Simulation summary

r2SCAN+rVV10 predicts that the Co monomer on Ru(0001) with a quarter of the first-layer atoms replaced by Zr (remark: the added element's arrangement is assumed) has a distance to the nearest Ru atom (at its lowest site) of 2.41 Å, a height above the clean surface's outermost atom (at its lowest site) of 1.35 Å, a Bader charge (at its lowest site) of -0.01 e and a magnitude of its Hirshfeld spin moment (at its lowest site) of 2.26 μB.

DD-r2SCAN + one-dimensional multiphonon theory with HSE06 coupling gives a Hg-for-Sn substitution in rutile stannic oxide (spin-polarized, total moment 1 μB at charge state +1 and 2 μB at charge state 0) (remark: from an extrapolated curve; other routes probably dominate; such values missed their lab check badly, and real capture can be far faster) a direct multiphonon capture cross-section at 300 K (hole capture at charge 0) of 3.5e-18 cm².

r2SCAN with half a core hole gives a random O atom in a-In-Ga-O (cation ratio In:Ga = 3:1) (free of defects) (remark: such values missed their lab check; a learned potential made the glass) an onset of the O K-edge absorption (where the cross-section reaches 0.25 Mb, with 1 eV broadening, calibrated to ZnO's measured peak, mean over the 11 sites where it's bonded to 3 In) of 531.25 eV, an onset of the O K-edge absorption (where the cross-section reaches 0.25 Mb, with 1 eV broadening, calibrated to ZnO's measured peak, mean over the 16 sites where it's bonded to 3 In and 1 Ga) of 532.01 eV, an onset of the O K-edge absorption (where the cross-section reaches 0.25 Mb, with 1 eV broadening, calibrated to ZnO's measured peak, mean over the 11 sites where it's bonded to 4 In) of 531.50 eV, an onset of the O K-edge absorption (where the cross-section reaches 0.25 Mb, with 1 eV broadening, calibrated to ZnO's measured peak, mean over the 8 sites where it's bonded to 1 In and 2 Ga) of 532.29 eV, a centroid of the O K-edge absorption (over 528 to 548 eV, with 1 eV broadening, calibrated to ZnO's measured peak, mean over 64 sites) of 538.60 eV and a centroid of the O K-edge absorption (over 528 to 548 eV, with 1 eV broadening, calibrated to ZnO's measured peak, lowest of 64 sites) of 538.01 eV.

r2SCAN+rVV10 gives the reaction B(C2H5)3(g) → B(C2H5)2* + C2H5* (dissociative adsorption; B(C2H5)2 goes to the N atom and C2H5 to the Al atom) at two bonded surface atoms (bare Al and bare N) on clean AlN(11-20) slab (cell area 1.07 nm²) (remark: not checked against measurements) an adsorption energy before reaction (negative if bound) of -2.22 eV and a reaction energy (from the separated reactants to the product) of -2.11 eV.

LAK with a full core hole on r2SCAN geometries gives an O atom (of a hydroxyl; neighbours In at 2.22 Å (which has 6 O), In at 2.25 Å (6 O), In at 2.27 Å (6 O); H at 0.985 Å; 0.98 Å from the defect) at interstitial H (charge +1; as a hydroxyl; nearest metals In at 2.4 Å, In at 2.7 Å, In at 2.8 Å, In at 2.9 Å and In at 3.7 Å) in In2O3 (amorphous) (convolved with a 1 eV broadening function, energies calibrated on the observed peak of ZnO) (remark: such values missed their lab check; a learned potential made the glass) an onset of the O K-edge absorption (where the cross-section reaches 0.25 Mb) of 533.30 eV, a centroid of the O K-edge absorption (over 528 to 548 eV) of 539.27 eV, a peak energy of the O K-edge absorption (1st of 2 peaks) of 535.4 eV and a peak energy of the O K-edge absorption (2nd of 2 peaks) of 539.9 eV.

HSE06 (relaxed in HSE06) gives fluorine substituting for oxygen in amorphous InGaZnO4 (O site with bonds of 1.85 Å to Ga, 2.05 Å to Zn, and 2.16 and 2.55 Å to In before substitution) (remark: a learned potential made the glass; not checked against measurements; one site in one model) a Fermi level, counted upwards from the conduction band minimum, at which the ion takes two electrons and parts into a neutral O vacancy and a distant ion (charge +1) of 0.57 eV.

ωB97M-V/C-PCM//B3LYP-D4 predicts that the NH3-assisted hydrolysis of the Si–Si bond in the silicon cluster model SiH(SiH3)(OH)-SiH3 in aqueous solution (microsolvated by 3 extra waters, 1 mol/L etchant, associative route) (remark: this method missed its lab check; the change with temperature is unreliable) has a log10 of the Eyring rate per bond in s⁻¹ (80 °C, 1 mol/L of etchant) of 3.5.

DFT (LDA) gives polar orthorhombic (Pca21) ZrO2 ((101) film, +2% biaxial strain, homogeneous switching with exchange of the polar and spacer layers) (remark: not checked against measurements) a switching barrier of 25.4 meV per formula unit and a spontaneous polarization (half the charge switched along c) of 50.8 μC/cm².

DFT (r2SCAN) predicts that an O atom (bonded to 3 In and 1 Zn; 3.07 Å from the defect) at an O vacancy (charge +2; the missing O was bonded to 3 In; nearest metals In at 2.3 Å, In at 2.5 Å, In at 3.2 Å, In at 3.6 Å and In at 3.7 Å) in a-In-Zn-O (cation ratio In:Zn = 5:1) (remark: such values missed their lab check; a learned potential made the glass; includes a lasting rearrangement of the glass) has a quadrupole coupling C_Q of ¹⁷O of 1.84 MHz and a field-gradient asymmetry η of 0.82.

DD-PBE0 on HSE06 geometries gives the complex formed by a Ga-for-Si substitution and Li at an interstitial site in alpha-quartz silicon dioxide [P3_221] (charge +1, spin 1/2, about C1 symmetry, nucleus: Ga with 4 O at 1.74 to 1.93 Å and 1 Li at 2.63 Å, part of the defect, 1.93 Å from the atom with the most spin) (remark: HSE06, which gave the structure, may spread the hole too far; the isotropic part lacks core polarization) an isotropic ⁶⁹Ga hyperfine coupling a of -58.8 MHz and an axial ⁶⁹Ga hyperfine coupling b (A∥ = a + 2b) of -1.36 MHz.

RPBE//r2SCAN+rVV10 predicts that the removal of one surface atom as NH3(g) on initially bare GaN(10-10), after adsorbing 6.1 HBr per nm² (0.99 nm² cell) (remark: not checked against measurements; an upper bound) has a removal energy (at the easiest site found, with any ligands taken from the surface) of 2.86 eV.

LAK on r2SCAN geometries gives an O atom (neighbours Ga at 1.84 Å (which has 4 O), In at 2.05 Å (6 O), In at 2.10 Å (5 O); 3.77 Å from the defect) at interstitial H (charge -1; as H on metal; nearest metals Zn at 1.9 Å, Ga at 2.0 Å, In at 2.1 Å, In at 3.1 Å and In at 3.1 Å) in amorphous In-Ga-Zn oxide (In:Ga:Zn = 10:1:1) (remark: such values missed their lab check; a learned potential made the glass; usually not the lowest form at this charge) a quadrupole coupling C_Q of ¹⁷O of 4.02 MHz and a field-gradient asymmetry η of 0.36.